Simulation summary

At the DFT (LDA) level, Ge3Sc4SiTi4 [No. 107] (remark: doubtful: it includes the strain energy of another functional's geometry) shows a ΔHf of -0.76 eV/atom.
At the PBEsol+SOC level, MnWF6 [R-3] shows a magnetic moment of 0.39 μB per atom.
According to r2SCAN+rVV10, CdMg3O4 [No. 65] has a ΔHf of -2.56 eV/atom.
According to PET-MAD-S 1.6 (machine-learned potential), CaSbO2Cl [P21/m] (-1% biaxial strain in the (001) plane) has a ΔE vs. the undeformed cell of 1.054 meV atom⁻¹ and a mean in-plane stress σ∥ (positive = tensile) of -0.885 GPa.
At the SOGGA11 level, MoTa2W3 [No. 65] shows a N(E) within ~0.2 eV of EF of 0.514 states/eV per atom.
At the DFT-PBEsol level, Mg2CdTeSe2 [P21] shows a ΔHf of -0.88 eV/atom.
According to DFT-r2SCAN, Ag2LaSb2Sr [No. 164] (in the SrLaPd2Sb2 lattice) (remark: without LO-TO splitting) has a highest Γ-point phonon frequency of 199 cm⁻¹.
According to v2-sregTM, Ti3Ir2Ge3 [P-62m] has a calculated E_gap of 0.00 eV.
At the PET-OMat-S (machine-learned potential) level, Pb4SSe2Te [No. 10] (ε_biax = -0.8% in the (001) plane) shows a ΔE vs. the undeformed cell of 0.634 meV atom⁻¹ and a mean in-plane stress σ∥ (positive = tensile) of -0.420 GPa.
According to DFT-r2SCAN, CuGeNO [No. 59] has a calculated E_gap of 0.32 eV.
At the DFT-r2SCAN level, S2Sr [No. 140] shows a lowest zone-center optical phonon frequency (negative if imaginary) of 87.30 cm⁻¹, an average lattice thermal conductivity at room temperature of 4.889 W m⁻¹ K⁻¹, a κL perpendicular to c at room temperature of 5.052 W m⁻¹ K⁻¹, a c-axis lattice thermal conductivity at room temperature of 4.563 W m⁻¹ K⁻¹ and a Tr(κL)/3 at room temperature with zero isotopic mass variance of 4.921 W m⁻¹ K⁻¹.
At the r2SCAN+D3(BJ) level, AuGaMg2Se4 [No. 121] (at 6 GPa) shows a calculated E_gap of 1.74 eV.